{"formula": "(10-10) Ga3N2P surface", "sg": "#157", "case": "15.3 Å slab", "xc": "GAM", "electron affinity [eV]": 4.33}
{"formula": "Ag3AuIn8", "sg": "#89", "xc": "r²SCAN", "highest Γ-point phonon frequency of the simulation cell [cm-1]": 158.4, "AgIn2–AuIn2 mixing energy (I4/mcm endmembers as reference) [meV per atom]": -4.748}